| crystal | space group | functional | result |
|---|---|---|---|
| C10H15As5Cu2FeI2 | P-1 | r2SCAN+rVV10 | iron 3d occupation number per atom 6.9; band center ε_3d − E_VBM of occupied Fe states -1.24 eV; copper 3d occupation number per atom 9.7; band center ε_3d − E_VBM of occupied Cu states -1.92 eV; carbon 2p occupation number per atom 3.2; arsenic 4s occupation number per atom 1.7 |
| Pd2Gd5O12 | C2/m | HSE | calculated energy gap 0.00 eV |
| BiAuCa4O | I4mm | r2SCAN+rVV10 | hyperbolic window width 0.00 eV; interband ε2 averaged over 800–2500 nm 14 |
| Rh3Ti2Zr | P4/mmm | r²SCAN | closest Ti–Rh contact distance 2.58 Å; closest Zr–Rh contact distance 2.97 Å |
| Ba5Ga3Al2Sn | P-6m2 | r²SCAN | real part of the dielectric function at 633 nm 2.7; imaginary part of the relative permittivity at 633 nm 20 |
| Sr4SbAsI2 | P2/m | r2SCAN+rVV10 | antimony 5s occupation number per atom 1.7; band center ε_5s − E_VBM of occupied Sb states -7.71 eV; antimony 5p occupation number per atom 5.0; band center ε_5p − E_VBM of occupied Sb states -0.74 eV; arsenic 4s occupation number per atom 1.8; band center ε_4s − E_VBM of occupied As states -9.01 eV |
| C8H16F4O2Te | P-1 | r2SCAN+rVV10 | main component Vzz of the EFG tensor at Te -37.5 ×10²¹ V/m²; ηQ(Te) 0.25 |
| Cs4Ag3NpBr12 | Im-3m | r2SCAN+U | mean net atomic charge of Cs from Bader analysis 0.88 e; mean net atomic charge of Ag from Bader analysis 0.60 e; mean net atomic charge of Np from Bader analysis 2.10 e; mean net atomic charge of Br from Bader analysis -0.62 e |
| In4Ca5Ge | P4/mmm | r²SCAN | volume-normalized absorption cross section of a small nanosphere in water (400–700 nm) 26 μm²/μm³; volume-normalized absorption cross section of a small nanosphere in water (700–1350 nm) 5.3 μm²/μm³ |
| Sn4CuPtLa2 | Amm2 | r²SCAN | unscreened Drude plasma frequency ħω_p 2.97 eV; smallest eigenvalue of the unscreened plasma frequency tensor 2.35 eV; lowest plasmon frequency 13.16 eV; localized surface plasmon resonance quality factor −ε1/ε2 at 633 nm 0.06; absorptance averaged over the solar spectrum in the opaque limit 43 %; visible light transmittance of a 10 nm film 25 % |
| Fe2RaSe3 | Pm | r2SCAN+rVV10 | E_form -1.08 eV per atom |
| Al5Ga6Mg | C2/m | r²SCAN | dNN(Al–Al) 2.82 Å; closest Ga–Al contact distance 2.83 Å; closest Mg–Ga contact distance 2.86 Å |
| C22H18Br2N2O8 | C2/m | r2SCAN+rVV10 shifted to the HSE06 gap | refractive index extrapolated to infinite wavelength 1.79; ion-clamped dielectric constant 3.21; n at 589 nm 1.84; double refraction at long wavelengths 0.439; 589 nm birefringence 0.494; Abbe value 21 |
| LaIr4Ga | P6/mmm | r²SCAN | reflectivity at 450 nm 59 %; reflectivity at 550 nm 52 %; reflectivity at 633 nm 60 %; reflectivity at 650 nm 60 % |
| Ba4Fe3O10 | I4/mmm | r2SCAN+U | DOS at EF 0.12 per eV per atom |
| Sn5Li13 | P-3m1 | r²SCAN | reflectivity at 450 nm 38 %; reflectivity at 550 nm 32 %; reflectivity at 633 nm 35 %; reflectivity at 650 nm 36 % |